{"formula": "hydroxylated (111)-oriented slab of bixbyite In2O3 with 3.4 bridged OH groups per nm²", "case": "surface In atom (bonded to 5 O; 1.5 Å below the adsorbate-free surface's top heavy atom) beside the adsorbed product of the step O-GaMe2* + H2O → O-GaMe(OH)* + CH4 (earlier: GaMe3 binds at O-H and loses Me as CH4), surface concentration Γ = 0.56 nm⁻²", "xc": "r²SCAN ΔSCF on r²SCAN+rVV10 geometries", "remark": "its lab check passed, but had no case like this; its calibration, in a metal, may not carry over; the product may have lower forms", "core-level In 3d5/2 binding energy (from the vacuum level of the adsorbate-free surface, calibrated to one measured line) [eV]": 448.76}